First-principles data

* TlAc2US6 (R3): r2SCAN+rVV10 shifted to the HSE06 gap long-wavelength refractive index 2.51, high-frequency dielectric constant 6.31, RI at 589 nm 2.92, Δn(λ → ∞) 0.038, double refraction for 589 nm light 0.104, direct absorption edge (α = 1 μm⁻¹) 1.97 eV
* Os3Al2Si3 (P-1): r2SCAN shifted to the HSE06 gap long-wavelength refractive index 3.98, high-frequency dielectric constant 15.8, RI at 589 nm 4.57, Δn(λ → ∞) 0.313, double refraction for 589 nm light 0.403, direct absorption edge (α = 1 μm⁻¹) 1.19 eV
* C6H6N4O3Pb (P-1): r2SCAN+rVV10 shifted to the HSE06 gap long-wavelength refractive index 1.93, high-frequency dielectric constant 3.72, RI at 589 nm 1.99, Δn(λ → ∞) 0.434, double refraction for 589 nm light 0.487, V-number 20
* K3Sm2ErSe6 (C2/m): r2SCAN+rVV10 shifted to the HSE06 gap long-wavelength refractive index 2.29, high-frequency dielectric constant 5.23, RI at 589 nm 2.44, Δn(λ → ∞) 0.132, double refraction for 589 nm light 0.183, V-number 11
* Cs2KUCl6 (Fm-3m): r2SCAN+U shifted to the HSE06 gap long-wavelength refractive index 1.64, high-frequency dielectric constant 2.70, RI at 589 nm 1.68, direct absorption edge (α = 1 μm⁻¹) 2.94 eV, calculated absorption onset energy minus bandgap 0.29 eV, direct absorption edge (α = 10 μm⁻¹) 3.21 eV
* C26H34Ag2N10O6 (P-1): r2SCAN+rVV10 shifted to the HSE06 gap long-wavelength refractive index 1.76, high-frequency dielectric constant 3.10, RI at 589 nm 1.80, Δn(λ → ∞) 0.319, double refraction for 589 nm light 0.357, V-number 25
* CsAgP2O6 (P21/c): r2SCAN shifted to the HSE06 gap long-wavelength refractive index 1.61, high-frequency dielectric constant 2.60, RI at 589 nm 1.63, Δn(λ → ∞) 0.018, double refraction for 589 nm light 0.019, V-number 68
* KGaThCl6 (P-31c): r2SCAN+rVV10 shifted to the HSE06 gap long-wavelength refractive index 1.77, high-frequency dielectric constant 3.13, RI at 589 nm 1.81, Δn(λ → ∞) 0.037, double refraction for 589 nm light 0.039, V-number 27
* In2HfF6 (P-3m1): r2SCAN shifted to the HSE06 gap long-wavelength refractive index 1.89, high-frequency dielectric constant 3.59, RI at 589 nm 2.10, Δn(λ → ∞) 0.368, double refraction for 589 nm light 0.606, direct absorption edge (α = 1 μm⁻¹) 2.80 eV
* Tb2Cu(SO4)2(OH)4 (P2_1/c): r2SCAN shifted to the HSE06 gap long-wavelength refractive index 1.67, high-frequency dielectric constant 2.80, RI at 589 nm 1.69, Δn(λ → ∞) 0.019, double refraction for 589 nm light 0.022, V-number 63
* BiSe2 (bismuth diselenide) (C2/m): r2SCAN+rVV10 shifted to the HSE06 gap long-wavelength refractive index 3.88, high-frequency dielectric constant 15.0, RI at 589 nm 4.58, Δn(λ → ∞) 0.390, double refraction for 589 nm light 0.482, direct absorption edge (α = 1 μm⁻¹) 0.89 eV
* As2O3 (C2): r2SCAN+rVV10 shifted to the HSE06 gap long-wavelength refractive index 1.89, high-frequency dielectric constant 3.57, RI at 589 nm 1.93, Δn(λ → ∞) 0.106, double refraction for 589 nm light 0.117, V-number 29 [measured: As2O3 (claudetite): refractive index = 1.92 (biaxial crystal); As2O3 (claudetite, P21/c): size of the birefringence = 0.14 (greatest minus least index)]
* C3H9Cl2N5 (P-1): r2SCAN+rVV10 shifted to the HSE06 gap long-wavelength refractive index 1.70, high-frequency dielectric constant 2.90, RI at 589 nm 1.74, Δn(λ → ∞) 0.262, double refraction for 589 nm light 0.292, V-number 31
* Rb3Mn2PdCl9 (P-3m1): r2SCAN+U+rVV10 shifted to the HSE06 gap long-wavelength refractive index 1.95, high-frequency dielectric constant 3.81, RI at 589 nm 2.14, Δn(λ → ∞) 0.019, double refraction for 589 nm light 0.074, direct absorption edge (α = 1 μm⁻¹) 2.39 eV
* SrLaSbTe (R3m): r2SCAN+rVV10 shifted to the HSE06 gap long-wavelength refractive index 3.01, high-frequency dielectric constant 9.04, RI at 589 nm 3.52, Δn(λ → ∞) 0.119, double refraction for 589 nm light 0.125, direct absorption edge (α = 1 μm⁻¹) 1.47 eV
* TlHgUBr6 (P-31c): r2SCAN+U shifted to the HSE06 gap long-wavelength refractive index 2.16, high-frequency dielectric constant 4.68, RI at 589 nm 1.69, Δn(λ → ∞) 0.053, double refraction for 589 nm light 0.145, direct absorption edge (α = 1 μm⁻¹) 1.33 eV